{"formula": "interfacial diffusion of H at the Cu(111)/α-Al2O3(0001) coincidence interface with Al termination", "case": "coincidence-site match of 13:4 surface cells, θ = 13.9°, Al2O3 strain -4.2%, -4.2%", "xc": "DFT-PBEsol", "remark": "the same calculation in r2SCAN missed its lab check; an idealized interface; the cell's two interfaces act on each other across the thin layer", "energy of substitutional H relative to the lowest-energy H configuration there [eV]": 0.00, "relative stability of the H interstitial (energy above the lowest-energy H state there) [eV]": 0.30}
{"formula": "H diffusion along the Cu(111)/N-terminated WC-type TaN(0001) coincidence interface", "case": "coincidence-site match of 4:3 surface cells, θ = 30°, TaN strain -0.6%, -0.6%", "xc": "DFT-PBEsol", "remark": "the same calculation in r2SCAN missed its lab check; an idealized interface", "energy of substitutional H relative to the lowest-energy H configuration there [eV]": 0.00, "relative stability of the H interstitial (energy above the lowest-energy H state there) [eV]": 0.42}